Q: What does r²SCAN give for a dilute P solute in Hf₂TiC₃ (P3̄m1, #164)?
A: The ΔH_sol(P on C site) is -0.71 eV, the heat of solution of phosphorus on the carbon sublattice at the solubility limit is 0.94 eV and the ΔV per P-for-C substitution is 10.2 Å³.

Task: estimate the r²SCAN result for a dilute P solute in V₅Ga₂C₃ (R3̄m, #166).
Answer: ΔH_sol(P on C site) 1.60 eV, heat of solution of phosphorus on the carbon sublattice at the solubility limit 2.58 eV and ΔV per P-for-C substitution 10.2 Å³

Task: estimate the r²SCAN result for a dilute P solute in TiNb₂C₂ (C2/c, #15).
Answer: ΔH_sol(P on C site) -0.04 eV, heat of solution of phosphorus on the carbon sublattice at the solubility limit 2.21 eV and ΔV per P-for-C substitution 9.2 Å³

Task: estimate the r²SCAN result for a dilute P solute in Zr₂TaC₃ (I4/mmm, #139).
Answer: ΔH_sol(P on C site) -0.37 eV, heat of solution of phosphorus on the carbon sublattice at the solubility limit 1.71 eV and ΔV per P-for-C substitution 10.3 Å³

Task: estimate the r²SCAN result for a dilute P solute in Ti₃NbC₂ (R3̄m, #166).
Answer: ΔH_sol(P on C site) -1.73 eV, heat of solution of phosphorus on the carbon sublattice at the solubility limit 1.77 eV and ΔV per P-for-C substitution 7.4 Å³

Task: estimate the r²SCAN result for a dilute P solute in TiNb₂C₃ (C2/m, #12).
Answer: ΔH_sol(P on C site) 1.26 eV, heat of solution of phosphorus on the carbon sublattice at the solubility limit 2.35 eV and ΔV per P-for-C substitution 10.1 Å³

Q: What does r²SCAN give for a dilute P solute in cubic columbium carbide?
A: The ΔH_sol(P on C site) is 1.47 eV, the heat of solution of phosphorus on the carbon sublattice at the solubility limit is 2.50 eV and the ΔV per P-for-C substitution is 10.2 Å³.

Task: estimate the r²SCAN result for a dilute P solute in Ti₅Al₂C₃ MAX phase.
Answer: ΔH_sol(P on C site) -0.91 eV, heat of solution of phosphorus on the carbon sublattice at the solubility limit 1.81 eV and ΔV per P-for-C substitution 9.7 Å³